Calculated properties

At the PBEsol level, the (001) surface of NiSeS (P213) (8.5 Å film) shows an E_vac − E_F of 4.83 eV.
At the LDA level, the (100) surface plane of Cu5Zn2Al (I4/mmm) (slab thickness = 9.3 Å) shows an E_vac − E_F of 4.42 eV.
According to HSE06, the (110) surface plane of MnFeAl2 (Fm-3m) (slab thickness = 4.1 Å) (remark: doubtful) has an E_vac − E_F of 4.32 eV.
According to r2SCAN, the (001) surface plane of TiPd8 (I4/mmm) (slab thickness = 7.7 Å) has an E_vac − E_F of 4.79 eV.
At the TASK level, the (001) surface of Au2Cu (I4/mmm) (22.9 Å film) shows an E_vac − E_F of 4.57 eV.
At the r2SCAN level, the (100) surface of YTiGe (I4/mmm) (4.0 Å film) shows an E_vac − E_F of 3.34 eV.
According to HSEsol, the (010) surface plane of Ba2Ag2Sn (C2/c) (slab thickness = 9.4 Å) (remark: doubtful) has an E_vac − E_F of 2.75 eV.
According to r2SCAN+SOC, the (110) surface plane of MoPt2Ag (P4/mmm) (slab thickness = 5.9 Å) has an E_vac − E_F of 4.80 eV.
At the PBEsol level, the (10-10) surface plane of V2Mo3Cr4 (P-3m1) (slab thickness = 7.3 Å) shows an E_vac − E_F of 4.20 eV.
According to r2SCAN, the (110) surface plane of Co3Al2Si (P4/mmm) (slab thickness = 5.9 Å) has an E_vac − E_F of 4.89 eV.
At the MS1 level, a (10-10) film of Ti4Nb3Pt2 (about 8 Å thick (on the ordered crystal's own axes)) shows an E_vac − E_F of 3.84 eV.
According to vdW-DF3-opt1, the (110) surface plane of RuRhAlSi (F-43m) (slab thickness = 6.2 Å) has an E_vac − E_F of 5.02 eV.
According to PBEsol, the (100) surface plane of VGa3 (I4/mmm) (slab thickness = 5.5 Å) has an E_vac − E_F of 4.50 eV.
At the PBEsol level, the (11-20) surface of FrRhF6 (R-3) (8.0 Å film) shows an E_vac − E_F of 7.32 eV.
At the LDA level, the (11-20) surface of BaNiCu2 (R3m) (10.4 Å film) shows an E_vac − E_F of 2.92 eV.
At the v2-sregTM level, the (10-10) surface of D019 Ti3In (P63/mmc) (15.2 Å film) shows an E_vac − E_F of 4.25 eV.
According to PBEsol, the (10-10) surface plane of ScZrIn (P63/mmc) (slab thickness = 8.6 Å) has an E_vac − E_F of 3.69 eV.
At the PBEsol level, the (11-20) surface of WSiC2 (R3m) (4.6 Å film) shows an E_vac − E_F of 4.67 eV.
At the PBEsol level, the (100) surface plane of TaIrZn2 (I-4m2) (slab thickness = 10.4 Å) shows an E_vac − E_F of 4.79 eV.
According to PBEsol, a (010) surface slab of Pd6Cu5Ge (~13 Å thick, indexed on the ordered crystal's axes, outermost Cu replaced by Ag) has an E_vac − E_F of 4.82 eV.
According to PBEsol, the (100) surface plane of LaRhGeO (P4/nmm) (slab thickness = 8.2 Å) has an E_vac − E_F of 3.73 eV.
According to r2SCAN, the (010) surface of MnFe2Co3 (Cmmm) (8.0 Å film) has an E_vac − E_F of 4.81 eV.
According to SG4, the (001) surface plane of MgIrO4 (P21/c) (slab thickness = 5.0 Å) has an E_vac − E_F of 5.51 eV.
According to TASK, the (100) surface plane of LaRhPdSbAs (P4/nmm) (slab thickness = 13.4 Å) has an E_vac − E_F of 3.76 eV.